Computed values

Task: estimate the DFT (PBEsol) result for V$_\text{P}$ (q = 0) (site 2 of 3) in Ga$_{5}$P$_{3}$AsSb in #8 (30-atom simulation cell) (remark: doubtful).
Answer: total spin magnetic moment of the cell 0.249 μ_B and highest spin moment of any atom 0.031 μ_B

Q: What does HSEsol give for Sb$_\text{Se}$ (q = 0) (site 2 of 2) in a sheet of BiSb$_{3}$Te$_{4}$Se$_{2}$ (20-atom simulation cell) (remark: doubtful)?
A: The total spin magnetic moment of the cell is 0.000 μ_B and the highest spin moment of any atom is 0.000 μ_B.